DFT results

At the rev-vdW-DF2 level, monoclinic ordered Hf<sub>0.5</sub>Zr<sub>0.5</sub>S<sub>2</sub> (Cm) shows a ΔH<sub>mix</sub> relative to ZrS<sub>2</sub> (P63mc) and HfS<sub>2</sub> (P63mc) of 0.781 meV/atom.